DFT results

## w-aluminum nitride, nearest-neighbor Ca_Al–O_N pair, charge +1, spin 1/2, about C1 symmetry, nucleus: Al with 4 N at 1.86 to 1.91 Å, 1.91 Å from the atom with the most spin
PBEsol on HSE06 geometries results
e²qQ/h of ²⁷Al: 5.40 MHz
integrated spin magnetization in the atom's Voronoi volume: -0.001 electrons